crystal	space group	theory	median phonon energy weighted by contribution to the resistivity at 77 K [meV]
Ge4 La2 Rh1 Ru3	P4̄m2	DFT-r2SCAN	12
As1 S2 Sc3	Immm	DFT-r2SCAN	19